Calculated properties

platinum dialuminide (Fm3̄m), fluorite lattice, [100] tensile loading under constant 4 GPa hydrostatic confinement, all other strains free to relax, stress and strain as increments from the hydrostatic preload; r2SCAN (remark: past the first instability in r2SCAN); distance between the Al-Al neighbours that the load stretches most (at 25% tensile strain) 3.655 Å; distance between the Al-Al neighbours that the load stretches most (at 27.5% tensile strain) 3.728 Å; distance between the Al-Al neighbours that the load stretches most (at 30% tensile strain) 3.801 Å; distance between the Al-Al neighbours that the load stretches most (at 32.5% tensile strain) 3.874 Å; distance between the Al-Al neighbours that the load stretches most (at 35% tensile strain) 3.947 Å; distance between the Al-Al neighbours that the load stretches most (at 37.5% tensile strain) 4.020 Å